First-principles data

formula & space group & method & result \\
\hline
SnNi3La4 & Pmm2, #25 & DFT (r2SCAN) & tin 5s occupation number per atom 1.3; occupied Sn 5s band center relative to the Fermi level -7.51 eV; tin 5p occupation number per atom 2.9; occupied Sn 5p band center relative to the Fermi level -2.14 eV \\
K2Na2TeS & P4mm & r²SCAN+rVV10 & sulfur 3p occupation number per atom 5.4; centroid of the occupied S 3p PDOS (E_VBM = 0) -0.97 eV \\